[r2SCAN] hexagonal BaPdH3 [P63/mmc]: net magnetic moment μ = 0.00 μ_B/atom